Simulation summary

With r²SCAN, we obtain for Fe2Co5Ge (No. 55) a calculated density of 8.74 g/cm³, a ΔE vs. competing phases of 97 meV per atom, a cohesive energy of 4.67 eV atom⁻¹ and a density of states at the Fermi energy of 0.57 per eV per atom.

With r²SCAN+rVV10, we obtain for CsCuO (001) (No. 139) a surface energy γ of 0.35 J m⁻².

With band alignment in G0W0 (on r²SCAN's bands), we obtain for the (100) surface of perovskite NaSbO3 (Pnma) (remark: about 1.3 eV less on a face of like energy) a minimum band offset relative to rutile TiO2 (G0W0) of 0.08 eV.

With r²SCAN, we obtain for Sc2NiP (Amm2) a magnetization M of 0.00 μB/atom.

With revTPSS, we obtain for Y8TcSi7O28 (No. 8) (remark: the magnetic order is undecided) a magnetization M of 0.02 μB/atom.

Calculations on AgAsS2 (No. 148) with derived from a search for surface states (r²SCAN+rVV10) (remark: may differ on a face or cut of like energy) yield a fraction of the bulk semilocal band gap retained at the surface of 88 %.

Calculations on anti-K2NiF4-type Ca4Bi2O with G0W0 with spin-orbit coupling yield a calculated band-gap energy of 1.49 eV.

With r²SCAN, we obtain for the (001) surface of Tl2TiO3 (Pnma) (remark: perhaps lowered by a distortion) a surface energy γ of 0.27 J m⁻².

Calculations on Zn2WO4 (No. 15) with r²SCAN+U+rVV10 yield a cell volume per atom of 13.2 A^3/atom.

With r²SCAN+U, we obtain for ZrTi7V16O32 (I-42m) a shear modulus G of 65 GPa and an E of 174 GPa.

With r²SCAN+rVV10, we obtain for SrZr4Se8 (No. 166) a cell volume per atom of 27.7 A^3/atom.

With r²SCAN, we obtain for LiTiCoSi (No. 216) a formation energy per atom of -0.59 eV atom⁻¹.

Calculations on the (010) surface of Mg2Cd2Te3Se (Cm) with r²SCAN+rVV10 yield a surface energy γ of 0.44 J m⁻².

With r²SCAN, we obtain for the (112) surface of FeCoP (Pnma) (slab: large) an adsorption energy E_ads of H at the r2SCAN level of -0.63 eV, an energy of adsorption of CH3 (r²SCAN meta-GGA) of 0.51 eV and a r2SCAN adsorption energy of H relative to that of CH3 of -1.14 eV.

Calculations on Zr30PO12N30 (No. 1) (NM calculation) with r²SCAN yield a calculated band-gap energy of 0.00 eV.

With r²SCAN, we obtain for Na2PtH2F8 (22-1) (No. 12) a surface energy γ of 0.30 J m⁻².

With r²SCAN, we obtain for κ-Hf9W4Ni a formation energy per atom of -0.15 eV atom⁻¹.

With r²SCAN, we obtain for Ho2Pd2In (201) (No. 127) a surface energy γ of 1.16 J m⁻².

Calculations on a neutral N vacancy in ZnBeGe2N4 (Pc) (N-rich) with r²SCAN yield an energy of formation of 3.09 eV.

With r²SCAN, we obtain for CaNdTe2 (No. 129) a mean specific surface energy of the Wulff polyhedron of 0.37 J m⁻², a dominant facet family's share of the equilibrium crystal shape (ECS) area of 64 %, a flatness of the Wulff construction of 1.134, an elongation of the equilibrium morphology of 1, an equilibrium crystal shape (ECS) sphericity Ψ of 0.80 and a formation energy of a 5 nm nanoparticle of -1.691 eV atom⁻¹.

Calculations on tantalum nitride (10-11) (No. 189) with RPBE yield an energy of adsorption of CO (GGA-RPBE) of -1.447 eV.

With r²SCAN, we obtain for pyrochlore lanthanum hafnate a r2SCAN electronic dielectric constant of 4.31.

Calculations on ScInSe2 (R-3m) with G0W0 from r²SCAN (with r²SCAN's spin-orbit coupling added) yield a calculated G0W0+SOC direct band gap of 1.88 eV and a calculated offset of the smallest direct gap above the band gap in G0W0 with SOC of 1.00 eV.

Calculations on MgZr(BO3)2 (No. 148) with r²SCAN yield a calculated density of 3.91 g/cm³, a ΔE vs. competing phases of 16 meV per atom and a cohesive energy of 6.72 eV atom⁻¹.